Simulation summary

r²SCAN on HSE06 geometries run on c-silicon, Ga–Cr complex (Ga_Si–Cr_i), charge 0, spin 5/2, about C3v symmetry, nucleus: Si with 4 Si at 2.35 to 2.36 Å, 4.55 Å from the atom with the most spin, mean of 3 alike finished: Voronoi atomic spin population ρ = 0.009 electrons
HSE06 on r²SCAN geometries run on amorphous In-Ga oxide (In:Ga = 2:1), Ga atom (bonded to 4 O; 3.38 Å from the defect) at interstitial H (charge +1; as a hydroxyl; nearest metals In at 2.4 Å, In at 2.4 Å, In at 3.0 Å, Ga at 3.1 Å and Ga at 3.1 Å) (remark: such values missed their lab check; a learned potential made the glass) finished: ⁷¹Ga QCC (C_Q) = 16.0 MHz
ωB97M-V//r²SCAN+rVV10 run on amorphous SiO2 with 4.1 OH per nm², etch step (*O)2SiF2 + HF(g) + NH3(g) → (*O)SiF3 + *OH + NH3(g) (HF breaking the Si-O back bond, with NH3 as the proton's relay; once the site has reacted with 1 HF), at a site where one Si atom starts bonded to F at 1.57, F at 1.57, O at 1.61, O at 1.61 Å, 1.45 nm² cell (remark: not checked against measurements; a better way to the gas may need less; one patch of a glass that a learned potential made; one site of one small amorphous model; the surface is metastable, as it has a lower form) finished: product desorption energy = 0.68 eV
PBEsol run on OH-functionalized 4H-SiC(0001) with one group per top-layer Si atom, band of the O-H stretch of hydrogen-bonded OH bonded to Si (7 modes per cell) at the reacting site before the step O-H* + Hf(NMe2)4 → O-Hf(NMe2)3* + HNMe2, cell area 1.0 nm² (remark: an idealized termination) finished: mean harmonic wavenumber weighted by IR intensity = 3462 cm⁻¹
LAK on r²SCAN geometries run on amorphous oxide of Ga and Zn in the atomic ratio 2:1, Zn atom (bonded to 4 O; 3.42 Å from the defect) at an O vacancy (charge 0; the missing O was bonded to 3 Ga; nearest metals Ga at 1.4 Å, Ga at 1.6 Å, Ga at 2.0 Å, Zn at 3.4 Å and Ga at 3.5 Å) (remark: such values missed their lab check; a learned potential made the glass; the sign means little, as η is near 1) finished: zinc-67 quadrupolar coupling C_Q = -19.7 MHz
r²SCAN run on OsAl [Pm-3m], free-standing [111] NW (diameter 0.96 nm), wire stoichiometry Al14Os14, 28-atom 1D unit cell, axial current, 300 K, resolved by projection on spheres around the atoms (remark: magnetic here, unlike the bulk, perhaps spuriously; functionals differ widely on its moments) finished: ballistic conductance projected onto the under-coordinated atoms, normalised to the total = 76.0 %
PBEsol ΔSCF on r²SCAN+rVV10 geometries run on pristine tantalum (110) substrate, surface Ta atom (bonded to 10 Ta, and to 2 N of the adsorbate; 0.1 Å below the adsorbate-free surface's top heavy atom; one of 2 alike) beside reacted N2O (split into N2 (on Ta) and O (on Ta)), surface concentration Γ = 0.81 nm⁻² (remark: other products may be lower) finished: Ta 4f7/2 binding energy (referenced to the Fermi level, calibrated to one measured line) = 22.10 eV, Ta 4f7/2 core-level shift with respect to the substrate line = 0.54 eV
r²SCAN run on amorphous oxide of Ga and Zn in the atomic ratio 5:1, O atom (bonded to 3 Ga; 2.76 Å from the defect) at an O vacancy (charge 0; the missing O was bonded to 3 Ga; nearest metals Ga at 1.6 Å, Ga at 1.7 Å, Ga at 2.1 Å, Zn at 2.8 Å and Ga at 3.0 Å) (remark: such values missed their lab check; a learned potential made the glass) finished: C_Q(¹⁷O) = 4.02 MHz, quadrupolar asymmetry = 0.67